Computed values

Ge(100)-p(2×2) (clean, buckled dimers), N atom (bonded to 2 C and Zr; one of 2 alike) of intact adsorbed Zr(NMe2)4, surface coverage 0.78 nm⁻² | r2SCAN on r2SCAN+rVV10 geometries | ground-state partial charge on N from Bader analysis -1.27 e | q_Bader(N) with the core hole (hole charge included) -1.20 e | number of electrons gained by the adsorbate on core-hole formation from Bader analysis, which overestimates the charge transfer 0.34
hydrolytic cleavage of the silicon–oxygen bond of the SiO2 model compound SiF3-OSiH3 by H2O in an aqueous medium, associative route in pure H₂O, 2 explicit waters in addition to the reactants | r2SCAN-D4/SMD//B3LYP-D4 (remark: this method missed its lab check) | Gibbs free energy change at 25 °C on going from the separated reactants to transition state 4 (breaking of the Si-O bond) 27.4 kJ/mol | relative Gibbs energy of the post-reaction complex (25 °C, separated reactants as zero) 18.6 kJ/mol
amorphous In-Ga oxide (In:Ga = 3:1), O atom (bonded to 3 In and 1 Ga; 3.74 Å from the defect) at interstitial H (charge +1; as a hydroxyl; nearest metals In at 2.6 Å, In at 2.6 Å, In at 2.6 Å, In at 2.8 Å and In at 3.2 Å) | HSE06 on r2SCAN geometries (remark: such values missed their lab check; a learned potential made the glass; includes a lasting rearrangement of the glass) | ¹⁷O quadrupolar coupling constant C_Q 2.73 MHz
amorphous InGaO_x (In/Ga = 1/5), O atom (bonded to 1 In and 2 Ga at 1.88 to 2.16 Å), defect-free, melt-quenched sample 3 | r2SCAN with semicore states (remark: such values missed their lab check; a learned potential made the glass) | ¹⁷O quadrupolar coupling constant C_Q 6.60 MHz
beta-Si3N4 (space group P63/m, hexagonal), nitrogen vacancy paired with hydrogen at an interstitial site, N site type: 3 × Si at mean 1.73 Å, spin polarization 0 μB at q = 0 and 1 μB at q = -1, metastable minimum used for q = -1 | r2SCAN (remark: one charge is never the lowest (negative U)) | ΔQ in the one-dimensional configuration coordinate diagram (0/-1) 1.72 amu^½ Å | maximum ionic displacement between the 0 and -1 charge states 0.22 Å
gas-phase dissociative electron attachment e⁻ + InMe(OSiMe3) → InMe⁻ + OSiMe3 | CCSD(T)//ωB97X-D3(BJ) (remark: not checked against measurements) | Eth (thermochemical, 0 K) 2.59 eV
bare Ta(110), surface Ta atom (bonded to 10 Ta, and to W and 2 Cl of the adsorbate; level with the adsorbate-free surface's top heavy atom; one of 4 alike) beside the adsorbed product of the step WCl5 → WCl4* + Cl*, coverage 0.81 per nm² | RPBE ΔSCF on r2SCAN+rVV10 geometries (remark: its lab check passed, but had no case like this; the product may have lower forms) | Ta 4f7/2 core-level binding energy relative to EF (calibrated against one experimental peak) 22.07 eV | XPS chemical shift of Ta 4f7/2 from the substrate component 0.51 eV
Al2O3 on InGaZnO4 (both amorphous), Al atom (bonded to 4 O at 1.74 to 1.85 Å; 3.2 Å from the defect's centre; 1.0 Å into the amorphous Al2O3 from the interface) at an O vacancy with added H (charge +3; 0.4 Å into the amorphous InGaZnO4 from the interface) in a stack | HSE06 ΔSCF (remark: atoms' shifts narrowly missed their lab check; one small model of the interface; includes a wider rearrangement of the stack; an unsure alignment; atoms move off their sites; the passivant doesn't stay bonded at the defect; the frozen core made Al's shifts 12% off in test molecules) | Al 2p chemical shift relative to the same atom in the absence of the defect 1.68 eV
(101)-oriented α-cristobalite SiO2 with a single-silanol surface concentration of 4.9 × 10¹⁴ cm⁻², C atom (in a molecule with no bond to the surface; bonded to 2 H, N and C; one of 2 alike) of intact adsorbed ethylenediamine, surface coverage 0.61 nm⁻² | HSE06 ΔSCF on r2SCAN+rVV10 geometries (remark: its lab check passed, but had no case like this) | C 1s BE (vs. E_vac of the adsorbate-free surface, one-point calibration to experiment) 291.93 eV
HfSiO4 (space group I41/amd), B on Si's site next to F on O's site, charge 0, atom: F with 2 Hf at 2.08 to 2.21 Å, 1 B at 2.25 Å and 2 O at 2.39 to 2.45 Å, part of the defect | r2SCAN ΔSCF (remark: such values missed their lab check, which had only other elements) | F 1s BE shift referenced to the fluorine-on-oxygen defect with charge +1 -3.04 eV | initial-state contribution to the F 1s core-level shift relative to substitutional F on the O site in charge state +1 -2.65 eV | final-state contribution to the F 1s core-level shift relative to F on the O site in charge state +1 -0.39 eV
interstitial hydrogen in amorphous indium silicon oxide (In:Si = 14:1), mean across samples, EF at CBM, reservoir ½H2 | HSE06 (remark: a learned potential made the glass; not checked against measurements) | min. E_f over sites (charge state +1) -1.54 eV | formation energy at the most stable site in charge state -1 (hydride only at charge -1) 1.16 eV
bare (001) face of tetragonal W2N adopting the β-Mo2N structure, ordered monolayer of the amine C12H27N (R-NH2 → RNH2*, R = dodecyl), molecules packed at 5.46 per nm², 1 to a cell | rev-vdW-DF2 | number of gauche defects in the tails 0 per cell | number of adsorbate–surface bonds averaged over the molecules 1 per molecule | N_ads–W_surf bond distance 2.26 Å
gaseous PHF2, name: difluorophosphine | G0W0@ωB97X-D3(BJ)//ωB97X-D3(BJ) (remark: not checked against measurements) | BE of occupied level 8 (levels counted from the highest, degeneracies grouped) 22.1 eV | BE of occupied level 9 (levels counted from the highest, degeneracies grouped) 37.9 eV | BE of occupied level 10 (levels counted from the highest, degeneracies grouped) 38.7 eV
4H-SiC (space group P63mc, hexagonal), silicon-on-carbon antisite paired with vanadium on the silicon site, 4H polytype, charge +3, on the C site with 4 Si at 1.88 to 1.90 Å, atom: Si with 3 C at 1.83 to 1.94 Å and 1 V at 2.33 Å, 2.0 Å from the defect | HSE06 ΔSCF on r2SCAN geometries (remark: such values missed their lab check; the frozen core may make Si's shifts 10 to 20% too large) | silicon 2p core-electron binding energy minus its value at the same site in the defect-free lattice 0.91 eV | Si 2p BE shift referenced to the mean over Si sites in the pristine host 0.89 eV
amorphous In-Zn oxide (In:Zn = 1:2), O atom (of a hydroxyl; neighbours Zn at 2.05 Å (which has 4 O), Zn at 2.12 Å (4 O), In at 2.25 Å (6 O); H at 0.971 Å; 0.97 Å from the defect) at interstitial H (charge +1; as a hydroxyl; nearest metals Zn at 2.4 Å, Zn at 2.5 Å, In at 2.7 Å, In at 2.7 Å and Zn at 3.0 Å) | HSE06 ΔSCF on r2SCAN geometries (remark: a learned potential made the glass; without the cell's charged background, about 0.2 eV higher per unit of positive charge) | EB(O 1s) − ⟨EB(O 1s, defect-free film)⟩ 2.09 eV
a Ge vacancy near the interface of SiO2 on Si0.75Ge0.25(110) strained to Si, 2.6 Å into the Si0.75Ge0.25 from interface 2, at a site bonded to 4 Si | HSE06 (remark: one site in one model; includes a wider rearrangement of the stack; the defect moves or rebonds away from this site; not converged with the cell's size; this method missed its lab check) | (0/-1) charge transition level above the VBM of Si0.75Ge0.25 0.66 eV | thermodynamic transition level (0/-1), energy below the conduction band edge of Si0.75Ge0.25 0.24 eV | 0/-1 CTL referenced to the VBM of amorphous SiO2 4.52 eV | E_CBM(a-SiO2) − ε(0/-1) 2.95 eV